With PET-OMat-S (machine-learned potential), we obtain for Sc2Au3In (No. 164) a formation energy from the elements of -0.72 eV atom⁻¹.

Calculations on the neutral point defect B_i in Mg3Ni4P4 (No. 12) (vs. pure elements, 33 atoms/cell) with DFT-PBEsol yield a formation enthalpy of 1.58 eV.

Calculations on the (100) surface plane of LaPtAuSi2 (No. 129) (10.8 Å thick film) with DFT-HSE06 yield a calculated band gap of 0.00 eV.

With DFT-PBEsol, we obtain for HfZr2Se4 (P1) a calculated band gap of 0.00 eV.

With PET-OMat-S (machine-learned potential), we obtain for the neutral point defect Vac_Mg in MgPb2SSe2 (No. 156) (vs. pure elements, 24 atoms/cell) a formation enthalpy of 3.29 eV.

With DFT-PBEsol, we obtain for the (100) surface plane of Mg4RhNi (No. 97) (6.2 Å thick film) (remark: doubtful) a N(E) within ~0.2 eV of E_F of 0.564 states/eV per atom.

With SG4, we obtain for the (110) surface plane of MgHfNiCu (No. 216) (4.4 Å thick film) (remark: doubtful: it includes the strain energy of another functional's geometry) a surface energy per unit area of 1.64 J m-2.

With HISS, we obtain for Co3PdNi2 (No. 123) a magnetization M of 1.29 Bohr magnetons per atom.

With HISS, we obtain for Pd2Si5GeP4 (P1) an atomic volume of 17.1 Å³/atom.

Calculations on the (110) surface plane of Rh2Pt (No. 139) (9.5 Å thick film) with v2-sregTM yield a N(E) within ~0.2 eV of E_F of 1.769 states/eV per atom.

With MS-PBEl, we obtain for the neutral point defect Vac_Au (next to 3 Au, 4 Rh and 7 Zn) in Rh2Au3Zn4 (No. 164) (vs. pure elements, 36 atoms/cell) (remark: doubtful: it includes the strain energy of another functional's geometry) a formation enthalpy of 0.91 eV.

Calculations on the point defect Te_I (1-fold site) in AgTl2I3 (No. 148) (sublattice concentration 1/18) with mBEEF yield a total spin moment m_s of the cell of 1.003 μB and a highest spin moment of any atom of 0.391 μB.

With DFT-PBEsol, we obtain for Mg8Pt2Ni (C2/m) an atomic volume of 18.0 Å³/atom.

With DFT-HSE06, we obtain for MnPtSe4 (P2/m) a calculated band gap of 0.00 eV.

Calculations on the (11-20) surface of K2Hg2AsSb (P3m1) (4.7 Å film) with DFT-PBEsol yield a calculated band gap of 0.91 eV.

With DFT-r2SCAN, we obtain for the neutral point defect Vac_O (next to 2 Fe and 2 Ti) in ferrous pseudobrookite (FeTi2O5) (supercell size: 48 atoms) (remark: doubtful) a calculated max. energy gap near E_F of 0.650 eV.